{"compound": "rock salt vanadium nitride", "method": "r2SCAN + SOC", "local orbital moment on V for spin quantisation along the c axis [Bohr magnetons]": -0.014, "m_orb(V) for M ∥ a [Bohr magnetons]": -0.023}
{"compound": "Ta4W3Al", "space_group": "Pmmm", "method": "r²SCAN", "main component V_zz of the EFG tensor at Al [×10²¹ V/m²]": 0.53, "asymmetry parameter of the electric field gradient at Al": 0.79, "absolute value of eQV_zz/h at the aluminum nucleus [MHz]": 1.88, "max. NQR freq. (Al) [MHz]": 0.515}
{"compound": "CaCrFMgO4", "space_group": "C2/c", "method": "r2SCAN+U", "T_CW [K]": 1.7}
{"compound": "IrK3LiO4", "space_group": "C2/c", "method": "r²SCAN", "magnetic moment [μB per atom]": 0.0}
{"compound": "Ga4Pd5Pt4", "space_group": "I4/m", "method": "r²SCAN", "unscreened Drude plasma frequency ħω_p [eV]": 4.48, "smallest principal Drude plasma energy ħω_p [eV]": 4.42, "LSPR quality factor −ε′/ε″ (λ = 633 nm)": 0.36, "absorptance averaged over the solar spectrum in the opaque limit [%]": 37, "light transmittance τ_v of a 10 nm layer [%]": 28, "spectral extent of optical hyperbolicity [eV]": 0.00}
{"compound": "ordered Ga0.6Al0.4", "space_group": "P-1", "method": "r²SCAN", "DOS(E_F) [per eV per atom]": 0.36}
{"compound": "Ca3In2NpN6", "space_group": "C2/m", "method": "r²SCAN", "energy above the hull (EAH) [meV atom⁻¹]": 24, "cohesion energy [eV/atom]": 4.63, "ρ [g/cm3]": 6.79, "spin-orbit-corrected formation energy per atom [eV/atom]": -0.975}
{"compound": "AuLa4N2", "space_group": "Cmcm", "method": "r²SCAN", "average Bader volume of La [Å^3]": 24.1, "average Bader volume of Au [Å^3]": 35.9, "average Bader volume of N [Å^3]": 17.3}
{"compound": "Tl2AgSbSe4", "space_group": "C2", "method": "r2SCAN+rVV10", "average volume per atom [Å³ per atom]": 29}
{"compound": "InLa5", "space_group": "P-62m", "method": "r²SCAN", "average Bader volume of La [Å^3]": 33.0, "average Bader volume of In [Å^3]": 39.0}
{"compound": "U2RuC2", "space_group": "I4/mmm", "method": "r²SCAN", "orbital-resolved DOS at E_F for U 6d (eV⁻¹ per U atom)": 0.17, "orbital-resolved DOS at E_F for U 5f (eV⁻¹ per U atom)": 0.68, "orbital-resolved DOS at E_F for Ru 4d (eV⁻¹ per Ru atom)": 0.25, "orbital-resolved DOS at E_F for C 2p (eV⁻¹ per C atom)": 0.042}
{"compound": "Li5Au5Ge2", "space_group": "R-3m", "method": "r²SCAN", "CIE L*": 78, "CIELAB a* (+ red, − green)": 3, "CIELAB b*": 6, "C* (CIELAB color)": 7}
{"compound": "AsCsO4Pb", "space_group": "P2_1/m", "method": "r²SCAN", "valence-band separation E_v1 − E_v2 [eV]": 0.02}
{"compound": "V2RhPt", "space_group": "P4/mmm", "method": "r²SCAN", "modulus of elasticity in shear [GPa]": 118, "elastic modulus (E) [GPa]": 300, "Poisson's ratio ν": 0.28, "ρ [g/cm3]": 12, "bulk modulus under hydrostatic loading [GPa]": 223, "universal anisotropy factor A_U": 1.1}
{"compound": "Cd2MgSSe2", "space_group": "Cmc2_1", "method": "r2SCAN+rVV10", "C11 [GPa]": 78.4, "C12 [GPa]": 48.0, "C13 [GPa]": 41.0, "C22 [GPa]": 77.0, "C23 [GPa]": 40.7, "C33 [GPa]": 86.1}
{"compound": "Ag5Ca6Ga", "space_group": "Cmmm", "method": "r²SCAN", "shortest Ca–Ga distance [Å]": 3.15, "shortest Ca–Ag distance [Å]": 3.16}
{"compound": "Ag2SnY", "space_group": "Pmmn", "method": "r²SCAN", "shortest Ag–Sn distance [Å]": 2.88, "shortest Y–Ag distance [Å]": 3.16}
{"compound": "BaCu4P10", "space_group": "R3m", "method": "HSE06", "computed smallest direct gap [eV]": 0.70, "computed fundamental gap including spin–orbit effects [eV]": 0.70, "computed smallest same-k valence-to-conduction gap with SOC [eV]": 0.70}
{"compound": "Ca5Mg3", "space_group": "Cmmm", "method": "r²SCAN", "ratio of absorption cross-section to particle volume for a small sphere suspended in water at wavelengths of 400 to 700 nm [μm²/μm³]": 52, "ratio of absorption cross-section to particle volume for a small sphere suspended in water at wavelengths of 700 to 1350 nm [μm²/μm³]": 3.8}
{"compound": "Ca2GePt", "space_group": "Amm2", "method": "r²SCAN", "DOS(E_F) [per eV per atom]": 0.54}
{"compound": "LiNa3Te6Th2", "space_group": "C2/m", "method": "r2SCAN+rVV10", "occupied Te 5p band center relative to the valence band maximum [eV]": -1.32}
{"compound": "Pd4AuAl", "space_group": "C2/m", "method": "r²SCAN", "shortest Pd–Al distance [Å]": 2.64, "shortest Au–Al distance [Å]": 2.72}
{"compound": "CrNb3Te6", "space_group": "P6_322", "method": "r2SCAN+rVV10", "electronic density of states N(E_F) with SO coupling [per eV per atom]": 0.37}
{"compound": "Ca2BiCrO6", "space_group": "Cmc21", "method": "r2SCAN+U", "hole effective mass along [100] [m_e]": 7.0, "effective hole mass along the crystallographic c axis [m_e]": 11}
{"compound": "C13H12CuN2O8", "space_group": "P-1", "method": "r2SCAN+rVV10", "magnetic moment [μB per atom]": 0.0}
{"compound": "Ir4Ti5W", "space_group": "P4/mmm", "method": "r²SCAN", "ΔH_f [eV/atom]": -0.8}
{"compound": "Cs2Mg(H2P2O7)2·2H2O", "space_group": "P-1", "method": "r²SCAN", "modulus of elasticity in shear [GPa]": 12.8, "elastic modulus (E) [GPa]": 32.7, "Poisson's ratio ν": 0.28, "ρ [g/cm3]": 2.89, "bulk modulus under hydrostatic loading [GPa]": 23.1, "universal anisotropy factor A_U": 2.3}
{"compound": "AuNb2Ta3", "space_group": "P4/mmm", "method": "r²SCAN", "CIE L*": 78, "CIELAB a* (+ red, − green)": 4, "CIELAB b*": 2, "C* (CIELAB color)": 5}
{"compound": "niobium pyrophosphate", "space_group": "Pca2_1", "method": "HSE06", "computed electronic band gap [eV]": 1.8}
{"compound": "CsCu2K3P2", "space_group": "Pm", "method": "r2SCAN+rVV10", "average Bader volume of Cs [Å^3]": 35.3, "average Bader volume of K [Å^3]": 22.1, "average Bader volume of Cu [Å^3]": 21.4, "average Bader volume of P [Å^3]": 36.5}
{"compound": "CoF4Zn", "space_group": "P2_1/c", "method": "r2SCAN+U", "antiferromagnetic transition temperature [K]": 16, "mean-field ordering temperature [K]": 25, "T_CW [K]": -24, "spin wave (SW) bandwidth W_SW [meV]": 4.3, "maximum magnon velocity [km s⁻¹]": 1.8, "velocity of the slowest spin waves [km s⁻¹]": 0.90}
{"compound": "MnNi2Pd9", "space_group": "P4/mmm", "method": "r²SCAN", "average Bader volume of Mn [Å^3]": 10.7, "average Bader volume of Ni [Å^3]": 11.2, "average Bader volume of Pd [Å^3]": 15.4}